* Magnéli phase Ti9O17, +2% biaxial strain parallel to (010): HISS calculated Eg 0.00 eV
* VFe2Ni3 intermetallic (space group P4/mmm): DFT (r2SCAN) net magnetization 1.16 μ_B/atom